## am-InGaZnO4, O atom (neighbours Ga at 1.87 Å (which has 4 O), Ga at 1.92 Å (5 O), In at 2.09 Å (5 O); 2.91 Å from the defect) at an O vacancy (charge 0; the missing O was bonded to 2 In and 1 Ga; nearest metals In at 1.4 Å, Ga at 1.7 Å, In at 2.2 Å, Ga at 3.7 Å and Ga at 3.7 Å), broadened by 1 eV, energy scale aligned to the experimental peak of ZnO
r²SCAN with half a core hole results
remark: such values missed their lab check; a learned potential made the glass
onset of the O K-edge absorption (where the cross-section reaches 0.25 Mb): 531.27 eV
centroid of the O K-edge absorption (over 528 to 548 eV): 538.78 eV
peak energy of the O K-edge absorption (1st of 4 peaks): 531.8 eV
peak energy of the O K-edge absorption (2nd of 4 peaks): 535.6 eV
peak energy of the O K-edge absorption (3rd of 4 peaks): 537.8 eV
peak energy of the O K-edge absorption (4th of 4 peaks): 541.5 eV